Simulation summary

formula, system, theory, remark, frequency of the a-polarised soft phonon [cm^-1], soft-mode frequency along the b axis [cm^-1], c-axis soft-mode frequency [cm^-1], fraction of the a-axis ionic permittivity due to the soft mode, relative contribution of the soft mode to the lattice dielectric constant along b, fraction of the c-axis ionic permittivity due to the soft mode
(100)-oriented anatase TiO2/SiO2 superlattice, "2 and 1 cation planes in turn, stress-free, space group P1, the ideal anatase cell's axes", PBEsol, the same calculation in r2SCAN+rVV10 missed its lab check, 108, 145, 317, 0.11, 0.17, 0.08